* Pd3TeSe5 (space group #146): r2SCAN-L mean density of states in a window of roughly ±0.2 eV centred on EF 0.422 states/eV per atom
* hafnium nitride (HfN) (space group #189), (0001)-plane biaxial strain: +3%: PBEsol mean density of states in a window of roughly ±0.2 eV centred on EF 0.633 states/eV per atom, strain energy 31.73 meV/atom, mean biaxial stress (tension positive) 13.69 GPa
* MnNi7 (space group #139), lattice fixed to that of MnFe7: PBEsol mean density of states in a window of roughly ±0.2 eV centred on EF 1.737 states/eV per atom, DOS spin polarization near EF -31.89 %, largest local magnetic moment (spin contribution) 3.174 Bohr magnetons
* VMnGaC (space group P-6m2): TASK mean density of states in a window of roughly ±0.2 eV centred on EF 0.294 states/eV per atom, DOS spin polarization near EF -44.94 %, largest local magnetic moment (spin contribution) 2.861 Bohr magnetons
* NbTiMoS6 (space group #156), (0001)-plane biaxial strain: -1%: rVV10 (remark: doubtful: the average over energy may be far from the value at the Fermi level itself, and can even change the other way) mean density of states in a window of roughly ±0.2 eV centred on EF 0.477 states/eV per atom
* Sc2TiPd (space group #123), lattice fixed to that of Sc2ZrPd: r²SCAN (remark: doubtful) mean density of states in a window of roughly ±0.2 eV centred on EF 1.331 states/eV per atom, avg. Fermi velocity vF 2.338 10⁵ m/s
* L21 TiNi2Ga: LDA (VWN) mean density of states in a window of roughly ±0.2 eV centred on EF 0.841 states/eV per atom, avg. Fermi velocity vF 2.860 10⁵ m/s
* Mn4NiC2As (space group #187): BEEF-vdW mean density of states in a window of roughly ±0.2 eV centred on EF 0.596 states/eV per atom, DOS spin polarization near EF -43.71 %, largest local magnetic moment (spin contribution) 2.413 Bohr magnetons
* CsHfI3 (space group #194): PBEsol mean density of states in a window of roughly ±0.2 eV centred on EF 0.549 states/eV per atom
* nickel digermanide (NiGe2) (space group #12), +1.5% strain applied along the [100] axis: PBEsol mean density of states in a window of roughly ±0.2 eV centred on EF 0.350 states/eV per atom, strain energy 1.440 meV/atom, uniaxial stress σ (positive in tension) 2.093 GPa
* WRu6 (space group #12), lattice fixed to that of WMo6: WC mean density of states in a window of roughly ±0.2 eV centred on EF 1.144 states/eV per atom
* Rh3Cd2In (space group #123): PBEsol mean density of states in a window of roughly ±0.2 eV centred on EF 0.474 states/eV per atom, G_VRH 66.72 GPa, aggregate Young's modulus Y (VRH) 176.6 GPa, elastic constant C11 214.5 GPa, elastic constant C12 144.7 GPa, elastic constant C13 142.9 GPa
* BaBi2Se6 (space group #162): HSE06 (remark: doubtful) mean density of states in a window of roughly ±0.2 eV centred on EF 0.249 states/eV per atom
* PtPd3Ni2Si3 (space group #38), (001)-plane biaxial strain: -0.75%: PBEsol mean density of states in a window of roughly ±0.2 eV centred on EF 0.230 states/eV per atom, strain energy 1.147 meV/atom, mean biaxial stress (tension positive) -1.800 GPa
* UHg2 (space group #191), (0001)-plane biaxial strain: +3.6%: PBEsol mean density of states in a window of roughly ±0.2 eV centred on EF 1.388 states/eV per atom, avg. Fermi velocity vF 2.058 10⁵ m/s, DOS spin polarization near EF 60.36 %, largest local magnetic moment (spin contribution) 2.630 Bohr magnetons, strain energy 30.32 meV/atom, mean biaxial stress (tension positive) 5.749 GPa
* Ta9Ir (space group #12), -2% strain applied along the [010] axis: PBEsol mean density of states in a window of roughly ±0.2 eV centred on EF 0.917 states/eV per atom, strain energy 4.103 meV/atom, uniaxial stress σ (positive in tension) -3.467 GPa
* YSc2SnC (space group #123): LDA mean density of states in a window of roughly ±0.2 eV centred on EF 0.502 states/eV per atom
* BaAu2 (space group #191): vdW-DF mean density of states in a window of roughly ±0.2 eV centred on EF 0.299 states/eV per atom, avg. Fermi velocity vF 7.191 10⁵ m/s, G_VRH 16.52 GPa, aggregate Young's modulus Y (VRH) 44.15 GPa, elastic constant C11 78.41 GPa, elastic constant C12 51.18 GPa
* CeGa (space group Cmcm): AM05 mean density of states in a window of roughly ±0.2 eV centred on EF 3.583 states/eV per atom, avg. Fermi velocity vF 0.720 10⁵ m/s, DOS spin polarization near EF 67.36 %, largest local magnetic moment (spin contribution) 0.660 Bohr magnetons
* Ag4Ir5 (space group #139): OFR2 mean density of states in a window of roughly ±0.2 eV centred on EF 0.724 states/eV per atom
* LaCuZnGe2 (space group #119), lattice fixed to that of SrCuZnGe2: HSE12 mean density of states in a window of roughly ±0.2 eV centred on EF 0.278 states/eV per atom
* HfAuCu4 (space group #216): SCAN mean density of states in a window of roughly ±0.2 eV centred on EF 0.492 states/eV per atom
* Au3Ge (space group Pmmn): HSE06 mean density of states in a window of roughly ±0.2 eV centred on EF 0.203 states/eV per atom
* Zr4SnC2Se (space group P-6m2): LDA mean density of states in a window of roughly ±0.2 eV centred on EF 0.360 states/eV per atom